harmonic transition-state theory on r2SCAN+rVV10//rev-vdW-DF2 gives the reaction Ir(CH2CHCHCH2)(Cp)* → Ir(cyclo[CCHCHCHCH])(CH2CHCHCH2)* + H* on Ir(211) precovered with 7.7 O per nm² (slab cell with a surface area of 1.82 nm²) (remark: the same calculation in rev-vdW-DF2 missed its lab check on clean surfaces' barriers; may be too fast, as any rise to the separated fragments isn't counted) a log10(kf/s⁻¹) at 200 °C of 1.9, a log10(kf/s⁻¹) at 300 °C of 3.8, a log10(kf/s⁻¹) at 400 °C of 5.1 and a log10(sr) at 300 °C, with sr the reactive sticking coefficient without blocking by the layer of 0.0.